Calculated properties

According to LDA, BaMg2P2 (I4/mmm) (compare: structure) has a volume V calculated within the local density approximation (LDA) of 22.56 Å³/atom and a formation energy in the local density approximation of -0.958 eV/atom.

According to r2SCAN, TiPtGa (P63/mmc) has a relative total energy ΔE of the half-Heusler structure of 78 meV/atom.